Calculated properties

| crystal | system | theory | remark | initial-state O 1s core-level binding energy shift relative to the O average in the defect-free film [eV] | initial-state oxygen 1s core-electron binding energy minus that of the same atom without the defect [eV] |
|---|---|---|---|---|---|
| a-In-Zn-O (cation ratio In:Zn = 1:5) | O atom (bonded to 1 In and 3 Zn; 3.26 Å from the defect) at interstitial H (charge +1; as a hydroxyl; nearest metals Zn at 2.4 Å, Zn at 2.5 Å, Zn at 2.5 Å, Zn at 2.6 Å and Zn at 2.6 Å) | DFT-r2SCAN | not checked against measurements; a learned potential made the glass; includes a lasting rearrangement of the glass; without the cell's charged background, about 0.2 eV higher per unit of positive charge; with the core hole its sign may differ | 0.20 | -0.06 |
| amorphous In-Ga-Zn-O (In:Ga:Zn = 2:1:3) | O atom (bonded to 1 In, 1 Ga and 2 Zn; 2.84 Å from the defect) at an O vacancy holding one H (charge +1; as H on metal; the missing O was bonded to 2 In, 1 Ga and 1 Zn; nearest metals Ga at 1.7 Å, In at 2.2 Å, In at 2.5 Å, Zn at 2.5 Å and Ga at 3.2 Å) | DFT-r2SCAN | not checked against measurements; a learned potential made the glass; without the cell's charged background, about 0.2 eV higher per unit of positive charge; with the core hole its sign may differ | 0.36 | 0.25 |
| a-Ga-Zn-O (cation ratio Ga:Zn = 1:5) | O atom (bonded to 1 Ga and 2 Zn; 2.85 Å from the defect) at an O vacancy holding two H (charge 0; as two H on metals; the missing O was bonded to 1 Ga and 3 Zn; nearest metals Ga at 1.6 Å, Zn at 2.1 Å, Zn at 2.2 Å, Zn at 3.0 Å and Zn at 3.5 Å) | DFT-r2SCAN | not checked against measurements; a learned potential made the glass; includes a lasting rearrangement of the glass; with the core hole its sign may differ | -0.17 | 0.03 |
| amorphous In-Ga-Zn-O (In:Ga:Zn = 4:1:1) | O atom (neighbours Ga at 1.86 Å (which has 3 O), In at 2.01 Å (4 O), In at 2.15 Å (5 O); 2.48 Å from the defect) at an O vacancy holding one H (charge +1; as H on metal; the missing O was bonded to 2 In, 1 Ga and 1 Zn; nearest metals Ga at 1.9 Å, In at 2.3 Å, Zn at 2.5 Å, In at 2.7 Å and In at 3.9 Å) | DFT-r2SCAN | not checked against measurements; a learned potential made the glass; without the cell's charged background, about 0.2 eV higher per unit of positive charge; with the core hole its sign may differ | 0.42 | 0.59 |
| amorphous In-Ga-Zn-O (In:Ga:Zn = 1:3:6) | O atom (bonded to 2 In and 2 Zn; 2.85 Å from the defect) at an O vacancy (charge 0; the missing O was bonded to 3 In and 1 Zn; nearest metals In at 2.0 Å, Zn at 2.4 Å, In at 2.5 Å, In at 2.5 Å and In at 3.0 Å) | DFT-r2SCAN | not checked against measurements; a learned potential made the glass; it may ionize in a larger cell; with the core hole its sign may differ | -0.38 | -0.12 |
| a-In-Zn-O (cation ratio In:Zn = 1:1) | O atom (bonded to 1 In and 3 Zn; 2.69 Å from the defect) at an O vacancy with one H 2.0 Å away (charge -1; as H on metal; the missing O was bonded to 3 In and 1 Zn; the metals nearest to the vacant site are Zn at 1.5 Å, In at 2.0 Å, In at 2.3 Å, In at 2.8 Å and In at 3.0 Å) | DFT-r2SCAN | not checked against measurements; a learned potential made the glass; it may ionize in a larger cell; metals trap two of the electrons, and in HSE06 such forms are almost never as stable as charge +1; without the cell's charged background, about 0.2 eV higher per unit of positive charge; with the core hole its sign may differ | 0.54 | -0.21 |
| Ga2O3 in the amorphous phase | O atom (bonded to 3 Ga; 2.86 Å from the defect) at an O vacancy (charge 0; the missing O was bonded to 3 Ga; nearest metals Ga at 1.4 Å, Ga at 1.5 Å, Ga at 2.8 Å, Ga at 3.2 Å and Ga at 3.3 Å) | DFT-r2SCAN | not checked against measurements; a learned potential made the glass; with the core hole its sign may differ | 0.24 | 0.07 |
| amorphous In-Ga-Zn oxide (In:Ga:Zn = 3:1:1) | O atom (bonded to 2 In, 1 Ga and 1 Zn; to 1 In, 1 Ga and 1 Zn without the defect; 3.69 Å from the defect) at an O vacancy holding two H (charge 0; as two H on metals; the missing O was bonded to 1 In and 2 Ga; nearest metals Ga at 2.0 Å, Ga at 2.2 Å, In at 2.7 Å, In at 3.4 Å and In at 3.6 Å) | DFT-r2SCAN | not checked against measurements; a learned potential made the glass; with the core hole its sign may differ | -0.09 | 0.11 |
| a-In-Ga-O (cation ratio In:Ga = 1:5) | O atom (bonded to 1 In and 2 Ga; to 1 In and 1 Ga without the defect; 3.83 Å from the defect) at interstitial H (charge -1; as a hydroxyl; nearest metals Ga at 2.6 Å, In at 2.7 Å, Ga at 2.8 Å, Ga at 2.9 Å and Ga at 3.2 Å) | DFT-r2SCAN | not checked against measurements; a learned potential made the glass; metals trap two of the electrons, and in HSE06 such forms are almost never as stable as charge +1; includes a lasting rearrangement of the glass; without the cell's charged background, about 0.2 eV higher per unit of positive charge; with the core hole its sign may differ | -0.13 | 0.31 |
| amorphous In-Ga-Zn oxide (In:Ga:Zn = 3:2:1) | O atom (bonded to 2 In and 1 Ga; 3.60 Å from the defect) at an O vacancy holding one H (charge +1; as H on metal; the missing O was bonded to 1 In and 2 Ga; nearest metals Ga at 1.7 Å, Ga at 2.1 Å, In at 2.5 Å, Ga at 3.0 Å and Zn at 3.6 Å) | DFT-r2SCAN | not checked against measurements; a learned potential made the glass; without the cell's charged background, about 0.2 eV higher per unit of positive charge; with the core hole its sign may differ | 0.04 | -0.02 |
| InGaZnO4 in the amorphous phase | O atom (bonded to 1 In, 1 Ga and 1 Zn; 2.23 Å from the defect) at an O vacancy with one H 4.0 Å away (charge -1; as H on metal; the missing O was bonded to 1 In, 1 Ga and 1 Zn; the metals nearest to the vacant site are Ga at 1.4 Å, In at 1.7 Å, Zn at 2.2 Å, Zn at 3.3 Å and In at 3.5 Å) | DFT-r2SCAN | not checked against measurements; a learned potential made the glass; metals trap two of the electrons, and in HSE06 such forms are almost never as stable as charge +1; without the cell's charged background, about 0.2 eV higher per unit of positive charge; with the core hole its sign may differ | -0.65 | -0.20 |
| amorphous In-Ga-Zn oxide (In:Ga:Zn = 1:4:1) | O atom (bonded to 1 In, 1 Ga and 1 Zn; 2.64 Å from the defect) at an O vacancy holding two H (charge 0; as two H on metals; the missing O was bonded to 1 In, 1 Ga and 2 Zn; nearest metals Zn at 1.9 Å, Zn at 2.0 Å, In at 2.2 Å, Ga at 2.3 Å and Ga at 3.6 Å) | DFT-r2SCAN | not checked against measurements; a learned potential made the glass; includes a lasting rearrangement of the glass; with the core hole its sign may differ | -0.25 | -0.28 |
| a-In-Zn-O (cation ratio In:Zn = 1:3) | O atom (bonded to 2 In and 2 Zn; 2.74 Å from the defect) at an O vacancy with one H 4.1 Å away (charge -1; as H on metal; the missing O was bonded to 1 In and 3 Zn; the metals nearest to the vacant site are In at 1.4 Å, Zn at 1.8 Å, Zn at 2.1 Å, Zn at 2.7 Å and Zn at 3.3 Å) | DFT-r2SCAN | not checked against measurements; a learned potential made the glass; it may ionize in a larger cell; metals trap two of the electrons, and in HSE06 such forms are almost never as stable as charge +1; without the cell's charged background, about 0.2 eV higher per unit of positive charge; with the core hole its sign may differ | 0.16 | -0.01 |
| a-Ga-Zn-O (cation ratio Ga:Zn = 5:1) | O atom (bonded to 2 Ga and 1 Zn; 3.73 Å from the defect) at interstitial H (charge +1; as a hydroxyl; nearest metals Ga at 2.4 Å, Zn at 2.6 Å, Ga at 2.6 Å, Zn at 3.1 Å and Ga at 3.1 Å) | DFT-r2SCAN | not checked against measurements; a learned potential made the glass; includes a lasting rearrangement of the glass; without the cell's charged background, about 0.2 eV higher per unit of positive charge; with the core hole its sign may differ | 0.48 | 0.16 |
| a-In-Ga-O (cation ratio In:Ga = 2:1) | O atom (bonded to 3 In; to 3 In and 1 Ga without the defect; 1.91 Å from the defect) at an O vacancy holding one H (charge +1; as H on metal; the missing O was bonded to 2 In and 2 Ga; nearest metals In at 1.9 Å, Ga at 2.0 Å, In at 2.1 Å, Ga at 2.9 Å and Ga at 3.6 Å) | DFT-r2SCAN | not checked against measurements; a learned potential made the glass; includes a lasting rearrangement of the glass; without the cell's charged background, about 0.2 eV higher per unit of positive charge; with the core hole its sign may differ | -0.43 | -0.37 |
| amorphous In-Ga-Zn-O (In:Ga:Zn = 2:1:1) | O atom (bonded to 2 In and 1 Zn; 3.85 Å from the defect) at an O vacancy with one H 2.3 Å away (charge -1; as H on metal; the missing O was bonded to 1 In and 2 Ga; the metals nearest to the vacant site are Ga at 1.7 Å, In at 1.7 Å, Ga at 2.2 Å, Zn at 3.2 Å and In at 3.2 Å) | DFT-r2SCAN | not checked against measurements; a learned potential made the glass; it may ionize in a larger cell; metals trap two of the electrons, and in HSE06 such forms are almost never as stable as charge +1; without the cell's charged background, about 0.2 eV higher per unit of positive charge; with the core hole its sign may differ | -0.30 | 0.03 |